Ti2Nb4Cd4Al2C3 (space group P-3m1) was studied in r2SCAN+rVV10, where its E_f equals -0.50 eV/atom.